Calculated properties

optB88-vdW gives Mg8Ru3RhIr2Au2 in Pm (remark: doubtful: it includes the strain energy of another functional's geometry) an energy of mixing from Mg4Rh2IrAu and Mg4Ru2IrAu in the R-3m structure of -0.031 meV/atom.